DFT results

| Crystal | Space group | Case | Functional | Atomic volume [Å3/atom] |
|---|---|---|---|---|
| rhombohedral CaPdH$_{2}$ | R-3m | - | PET-OMat-S (machine-learned potential) | 15 |
| V3PtN | Pm-3m | - | BEEF-vdW | 12 |
| hexagonal HfTiB$_{4}$ | P6/mmm | - | PBEsol | 9 |
| monoclinic tin sesquioxide | P2$_{1}$/c | -2.25% equibiaxial strain in (001) | r2SCAN | 14 |
| cubic Ti$_{2}$WPt | Fm-3m | - | EAM (force field) | 17 |
| orthorhombic InGaB$_{2}$As$_{4}$ | Amm2 | - | PET-MAD-S 1.6 (machine-learned potential) | 19 |
| tetragonal TaGeSi | P4/mmm | - | r2SCAN | 15 |
| In2SnS | I-42d | - | r2SCAN+D3(BJ) | 31 |